Crystal	Case	Functional	Remark	Shortest Ta-Rh bond length between adsorbate and surface [angstrom]
Ta(NMe2)5 adsorbed on bare Rh(111)	coverage 1.01 per nm², intact	vdW-DF2	at best metastable, as a reacted form is lower in r2SCAN+rVV10	2.85